Simulation summary

Within ωB97M-V//ωB97X-D3(BJ), the gas-phase dissociative ionization e⁻ + PdH(hfac) → PdH + hfac⁺ (rearranged) + 2 e⁻ (hfac: hexafluoroacetylacetonato) (remark: not checked against measurements) is found to have a thermochemical threshold energy at 0 K of 12.70 eV.

the gas-phase dissociative ionization e⁻ + Sc(allyl)3 → Sc(allyl)2 + allyl⁺ + 2 e⁻ was studied in B2GP-PLYP-D3(BJ)//ωB97X-D3(BJ) (remark: not checked against measurements), where its thermochemical threshold energy at 0 K equals 11.14 eV.

the gas-phase dissociative electron attachment e⁻ + Mg(OH)(dmap) → Mg(dmap)⁻ + OH (dmap: 1-dimethylamino-2-propoxo) was studied in PBE0-D3(BJ)//ωB97X-D3(BJ) (remark: not checked against measurements), where its thermochemical threshold energy at 0 K equals 4.03 eV.

the gas-phase dissociative electron attachment e⁻ + ZrPh(OMe)3 → ZrPh(OMe)2 + OCH3⁻ was studied in r²SCAN-D4//ωB97X-D3(BJ) (remark: not checked against measurements), where its thermochemical threshold energy at 0 K equals 3.45 eV.

the gas-phase dissociative ionization e⁻ + Mo(C2Me2)(CO)5 → Mo(C2Me2)(CO)4 + CO⁺ + 2 e⁻ (C2Me2: 2-butyne) was studied in PBE0-D3(BJ)//ωB97X-D3(BJ) (remark: not checked against measurements), where its thermochemical threshold energy at 0 K equals 14.95 eV.

the gas-phase dissociative electron attachment e⁻ + Ti(CH2Ph)Cl3 → TiCl3 + CH2Ph⁻ was studied in B2GP-PLYP-D3(BJ)//ωB97X-D3(BJ) (remark: not checked against measurements), where its thermochemical threshold energy at 0 K equals 1.23 eV.

the gas-phase ion-pair formation e⁻ + Sn(iPr)(NMe2)3 → Sn(iPr)(NMe2)2⁻ + NMe2⁺ (rearranged) + e⁻ was studied in ωB97M-V//ωB97X-D3(BJ) (remark: not checked against measurements), where its thermochemical threshold energy at 0 K equals 6.26 eV.

the gas-phase dissociative electron attachment e⁻ + YCl2(NEtMe) → YCl(NEtMe)⁻ + Cl was studied in CCSD(T)//ωB97X-D3(BJ) (remark: not checked against measurements), where its thermochemical threshold energy at 0 K equals 4.17 eV.

Within B2GP-PLYP-D3(BJ)//ωB97X-D3(BJ), the gas-phase ion-pair formation e⁻ + MoF5(hmds) → MoF5⁻ + hmds⁺ (rearranged) + e⁻ (hmds: bis(trimethylsilyl)amido) (remark: not checked against measurements) is found to have a thermochemical threshold energy at 0 K of 5.17 eV.

the gas-phase dissociative ionization e⁻ + V(NtBu)F3 → VF3 + NtBu⁺ (rearranged) + 2 e⁻ was studied in ωB97M-V//ωB97X-D3(BJ) (remark: not checked against measurements; the double hybrid and the other functionals disagree), where its thermochemical threshold energy at 0 K equals 9.36 eV.

Within r²SCAN-D4//ωB97X-D3(BJ), the gas-phase dissociative ionization e⁻ + YH(NMe2)2 → Y(NMe2)2 + H⁺ + 2 e⁻ (remark: not checked against measurements) is found to have a thermochemical threshold energy at 0 K of 16.56 eV.

Within CCSD(T)//ωB97X-D3(BJ), the gas-phase dissociative electron attachment e⁻ + Mg(EtCp)F → MgF⁻ + EtCp (remark: not checked against measurements) is found to have a thermochemical threshold energy at 0 K of 2.16 eV.

Within B2GP-PLYP-D3(BJ)//ωB97X-D3(BJ), the gas-phase dissociative ionization e⁻ + GaCl2(hfac) → GaCl(hfac) + Cl⁺ + 2 e⁻ (hfac: hexafluoroacetylacetonato) (remark: not checked against measurements) is found to have a thermochemical threshold energy at 0 K of 17.27 eV.

the gas-phase dissociative ionization e⁻ + Ru(CO)2(tBu-dad) → Ru(CO)2⁺ + tBu-dad + 2 e⁻ (tBu-dad: 1,4-di-tert-butyl-1,4-diazabutadiene) was studied in B2GP-PLYP-D3(BJ)//ωB97X-D3(BJ) (remark: not checked against measurements; a ground state's spin is unsure), where its thermochemical threshold energy at 0 K equals 10.58 eV.

Within ωB97M-V//ωB97X-D3(BJ), the gas-phase dissociative ionization e⁻ + LaH(NMe2)2 → La(NMe2)2 + H⁺ + 2 e⁻ (remark: not checked against measurements) is found to have a thermochemical threshold energy at 0 K of 16.46 eV.

Within CCSD(T)//ωB97X-D3(BJ), the gas-phase dissociative electron attachment e⁻ + Ni(allyl)2 → Ni(allyl)⁻ + allyl (remark: not checked against measurements; some of this molecule's thresholds have a large triples correction) is found to have a thermochemical threshold energy at 0 K of 3.18 eV.

the Cr(CO)₃(PH₃)⁻ + CO⁺ ion-pair channel of gas-phase Cr(CO)₄(PH₃) under electron impact was studied in ωB97M-V//ωB97X-D3(BJ) (remark: not checked against measurements), where its thermochemical threshold energy at 0 K equals 14.72 eV.

the gas-phase dissociative ionization e⁻ + Mn(OH)(hfac) → Mn(OH) + hfac⁺ (rearranged) + 2 e⁻ (hfac: hexafluoroacetylacetonato) was studied in PBE0-D3(BJ)//ωB97X-D3(BJ) (remark: not checked against measurements), where its thermochemical threshold energy at 0 K equals 14.65 eV.

Within B2GP-PLYP-D3(BJ)//ωB97X-D3(BJ), the gas-phase dissociative ionization e⁻ + VH(OEt)3 → V(OEt)3⁺ + H + 2 e⁻ (remark: not checked against measurements) is found to have a thermochemical threshold energy at 0 K of 8.31 eV.

the reaction PH₂(NiPr₂)(g) + e⁻ → PH(NiPr₂)⁺(g) + H⁻(g) + e⁻ was studied in ωB97M-V//ωB97X-D3(BJ) (remark: not checked against measurements), where its thermochemical threshold energy at 0 K equals 8.63 eV.

Within CCSD(T)//ωB97X-D3(BJ), the gas-phase dissociative electron attachment e⁻ + SiMe3(CH2tBu) → SiMe2(CH2tBu) + CH3⁻ (remark: not checked against measurements) is found to have a thermochemical threshold energy at 0 K of 3.83 eV.

Within CCSD(T)//ωB97X-D3(BJ), the gas-phase ion-pair formation e⁻ + ZrCl2(OiPr) → ZrCl2⁻ + OiPr⁺ (rearranged) + e⁻ (remark: not checked against measurements) is found to have a thermochemical threshold energy at 0 K of 9.61 eV.

Within ωB97M-V//ωB97X-D3(BJ), the gas-phase dissociative electron attachment e⁻ + PtCp2 → PtCp + Cp⁻ (remark: not checked against measurements) is found to have a thermochemical threshold energy at 0 K of 1.71 eV.

electron-impact cracking of Cr(CO)₄(NH₃) gas to Cr(CO)₄⁺ + NH₃ + 2e⁻ was studied in B2GP-PLYP-D3(BJ)//ωB97X-D3(BJ) (remark: not checked against measurements; a ground state's spin is unsure), where its thermochemical threshold energy at 0 K equals 9.48 eV.

the gas-phase ion-pair formation e⁻ + VCp(OH) → VCp⁺ + OH⁻ + e⁻ was studied in ωB97M-V//ωB97X-D3(BJ) (remark: not checked against measurements), where its thermochemical threshold energy at 0 K equals 9.31 eV.

Within CCSD(T)//ωB97X-D3(BJ), the gas-phase ion-pair formation e⁻ + Hf(NMe2)(OH)2 → Hf(OH)2⁻ + NMe2⁺ (rearranged) + e⁻ (remark: not checked against measurements) is found to have a thermochemical threshold energy at 0 K of 9.28 eV.

the gas-phase dissociative electron attachment e⁻ + SbCl2(NEt2) → SbCl(NEt2) + Cl⁻ was studied in ωB97M-V//ωB97X-D3(BJ) (remark: not checked against measurements), where its thermochemical threshold energy at 0 K equals -0.11 eV.

the gas-phase ion-pair formation e⁻ + YEt2(OH) → YEt2⁺ + OH⁻ + e⁻ was studied in CCSD(T)//ωB97X-D3(BJ) (remark: not checked against measurements), where its thermochemical threshold energy at 0 K equals 8.99 eV.

Within r²SCAN-D4//ωB97X-D3(BJ), the gas-phase dissociative electron attachment e⁻ + W(CO)4(py) → W(CO)3(py)⁻ + CO (py: pyridine) (remark: not checked against measurements) is found to have a thermochemical threshold energy at 0 K of 0.11 eV.

Within r²SCAN-D4//ωB97X-D3(BJ), the gas-phase channel e⁻ + Pt(CO)₃·C5H5N → Pt(CO)₃ + C5H5N•⁺ + 2 e⁻ (py: pyridine) (remark: not checked against measurements) is found to have a thermochemical threshold energy at 0 K of 9.25 eV.

the gas-phase dissociative electron attachment e⁻ + Sc(NHMe)3 → Sc(NHMe)2 + NHMe⁻ was studied in CCSD(T)//ωB97X-D3(BJ) (remark: not checked against measurements), where its thermochemical threshold energy at 0 K equals 3.65 eV.

the gas-phase ion-pair formation e⁻ + FeCpEt(CO)2 → FeCp(CO)2⁻ + C2H5⁺ + e⁻ was studied in B2GP-PLYP-D3(BJ)//ωB97X-D3(BJ) (remark: not checked against measurements; the double hybrid and the other functionals disagree), where its thermochemical threshold energy at 0 K equals 7.38 eV.